DFT results

am-InGaZnO₄, O atom (bonded to 3 In and 1 Zn; 2.53 Å from the defect) at an O vacancy holding one H (charge -1; as H on metal; the missing O was bonded to 3 In and 1 Zn; nearest metals Zn at 1.7 Å, In at 2.0 Å, In at 2.3 Å, In at 2.3 Å and Zn at 3.0 Å) by r²SCAN (remark: such values missed their lab check; a learned potential made the glass; it may ionize in a larger cell; metals trap two of the electrons, and in HSE06 such forms are almost never as stable as charge +1; the sign means little, as η is near 1) -> ¹⁷O quadrupole coupling C_Q (eQV_zz/h) -1.79 MHz, EFG asymmetry parameter η 0.97